amorphous SiO2 with 4.1 OH/nm², band of the antisymmetric Si-O stretch of O bonded to two Si (the lower in wavenumber of 2 such; one mode per cell) at the reacting site after the step O-H* + O-SiCl3* → (O)2SiCl2* + HCl (earlier: SiCl4 binds at O-H and loses Cl as HCl), 1.5 nm² per periodic cell; r²SCAN+rVV10 (remark: one small patch, and a learned potential made the glass; the product may have lower forms); mean length of the stretching bonds: 1.643 Å; Cartesian force constant between the bond's two atoms (along the bond): 22.8 eV/Å²; share of the named motion in the band: 80 %
clean 2×1-reconstructed Si(001) surface, band of the symmetric Si-H stretch of SiH2 bonded to Si (one mode per cell) at the reacting site after the step Si2H6(g) → Si2H5* + H* (at the two atoms of one dimer (bare Si and bare Ge)), 2.4 nm² per periodic cell; PBEsol (remark: the product may have lower forms); mean length of the stretching bonds: 1.504 Å
β-Si3N4(0001) with surface densities of 6.0 nm⁻² for NH2 and 6.0 nm⁻² for NH, band of the antisymmetric Mo-F stretch of F bonded to Mo (mixed with the wag of NH2 bonded to Si; motion of the slab's own bonds; 5 modes per cell) at the reacting site before the step N-MoF5* + N2H4 → N-MoF4(NHNH2)* + HF (earlier: MoF6 binds at N-H and loses F as HF; one surface proton had also moved), 1.5 nm² per periodic cell; rev-vdW-DF2; mean length of the stretching bonds: 1.912 Å